With DFT-PBEsol, we obtain for a neutral Ba vacancy (10-fold site) in Ba3VO5 [I4/mcm, No. 140] (relative to the pure elements, supercell of 36 atoms) a defect formation energy of 1.79 eV.

Calculations on a neutral Mo vacancy (site 3 of 3) in Mo3SnS6Se2 [P3m1] (36-atom cell, from the pure elements) with DFT-HSE06 (remark: doubtful: it includes the strain energy of another functional's geometry) yield a defect formation energy of 6.37 eV.

Calculations on a neutral Sr antisite on the Sc site in Sr2ScZrO6 [P2_1/c, No. 14] (relative to the pure elements, supercell of 40 atoms) with AM05 (remark: doubtful: it includes the strain energy of another functional's geometry) yield a defect formation energy of 5.72 eV.

With DFT-HSE06, we obtain for a neutral S vacancy in ordered In0.5Ga0.5S [I4/mcm, No. 140] (relative to the pure elements, supercell of 32 atoms) (remark: doubtful: it includes the strain energy of another functional's geometry) a defect formation energy of 2.37 eV.

Calculations on a neutral W-on-Mo antisite (next to 6 Se) in WMo3Se7Te [Pm] (24-atom cell, from the pure elements) with DFT-HSE06 (remark: doubtful: it includes the strain energy of another functional's geometry) yield a defect formation energy of 0.37 eV.

With DFT-HSE06, we obtain for a neutral Ga vacancy (site 1 of 6) in InGa6Sb7 [P1, No. 1] (relative to the pure elements, supercell of 28 atoms) (remark: doubtful: it includes the strain energy of another functional's geometry) a defect formation energy of 2.88 eV.

With r²SCAN+SOC, we obtain for a neutral Ta antisite on the Pt site in TaRu2Pt [P4/mmm, No. 123] (relative to the pure elements, supercell of 32 atoms) (remark: doubtful: it includes the strain energy of another functional's geometry) a defect formation energy of 1.52 eV.

Calculations on a neutral Al vacancy in Ga2AlBAs4 [R3m, No. 160] (relative to the pure elements, supercell of 72 atoms) with r²SCAN+rVV10 (remark: doubtful) yield a defect formation energy of 3.31 eV.

With MS-PBEl, we obtain for a neutral Sn vacancy (site 1 of 2) in Pb2Sn3HgTe6 [P-1, No. 2] (relative to the pure elements, supercell of 36 atoms) (remark: doubtful: it includes the strain energy of another functional's geometry) a defect formation energy of 0.63 eV.

With DFT-PBEsol, we obtain for a neutral Ba vacancy (14-fold site) in Ba6Mg7 [R-3m] (26-atom cell, Mg-rich) a defect formation energy of 0.77 eV.

With TM, we obtain for a neutral O interstitial in Mg5AgZn2 [Fmmm, No. 69] (relative to the pure elements, supercell of 32 atoms) (remark: doubtful: it includes the strain energy of another functional's geometry) a defect formation energy of -3.71 eV.

With PET-OMAD-S (machine-learned potential), we obtain for a neutral Ga vacancy (next to 2 As and 2 N) in Ga2NAs [Cm, No. 8] (relative to the pure elements, supercell of 32 atoms) a defect formation energy of 1.10 eV.

Calculations on a neutral O interstitial in NaCuS [P6_3/mmc, No. 194] (relative to the pure elements, supercell of 24 atoms) with DFT (LDA) (remark: doubtful: it includes the strain energy of another functional's geometry) yield a defect formation energy of -1.04 eV.

Calculations on a neutral Hf vacancy (site 2 of 2) in Hf2GeSiO8 [C2, No. 5] (relative to the pure elements, supercell of 24 atoms) with DFT-r2SCAN yield a defect formation energy of 19.62 eV.

With DFT-HSE06, we obtain for a neutral Te vacancy (site 3 of 4) in W2TiMoTe8 [P1, No. 1] (relative to the pure elements, supercell of 24 atoms) (remark: doubtful: it includes the strain energy of another functional's geometry) a defect formation energy of 3.34 eV.

Calculations on a neutral Cs vacancy (7-fold site) in Cs2NaVO4 [P21/m] (32-atom cell, from the pure elements) with DFT-r2SCAN yield a defect formation energy of 4.77 eV.

Calculations on a neutral Sr vacancy (site 1 of 4) in Sr4Zr4O11 [P1, No. 1] (relative to the pure elements, supercell of 38 atoms) with MACE-MPA-0+D3(BJ) (machine-learned potential) yield a defect formation energy of 2.08 eV.

With r²SCAN+D4, we obtain for a neutral Cl vacancy (3-fold site) in RbCa2Cl5 [Immm, No. 71] (relative to the pure elements, supercell of 32 atoms) (remark: doubtful: it includes the strain energy of another functional's geometry) a defect formation energy of 4.95 eV.

Calculations on a neutral Ir vacancy in SrIr4Zn8 [C2/m, No. 12] (relative to the pure elements, supercell of 26 atoms) with r²SCAN+SOC (remark: doubtful: it includes the strain energy of another functional's geometry) yield a defect formation energy of 1.51 eV.

Calculations on a neutral H interstitial in SrZrCu10 [Pmmm, No. 47] (relative to the pure elements, supercell of 24 atoms) with DFT-HSE06 (remark: doubtful: it includes the strain energy of another functional's geometry) yield a defect formation energy of -0.34 eV.

With SCAN+rVV10, we obtain for a neutral H vacancy in PH4Br [P4/nmm] (48-atom cell, from the pure elements) (remark: doubtful: it includes the strain energy of another functional's geometry) a defect formation energy of 1.61 eV.

Calculations on a neutral As vacancy (next to 2 La and 4 Y) in LaY3As4 [Cmmm, No. 65] (relative to the pure elements, supercell of 48 atoms) with DFT-r2SCAN yield a defect formation energy of 3.62 eV.

With DFT-HSE06, we obtain for a neutral N vacancy (next to 5 In and 1 Sc) in Sc2In3GaN6 [Pm] (24-atom cell, from the pure elements) (remark: doubtful: it includes the strain energy of another functional's geometry) a defect formation energy of 2.04 eV.

Calculations on a neutral Ga vacancy in ZrAuGa [P3m1] (54-atom cell, from the pure elements) with DFT-HSE06 (remark: doubtful: it includes the strain energy of another functional's geometry) yield a defect formation energy of 2.88 eV.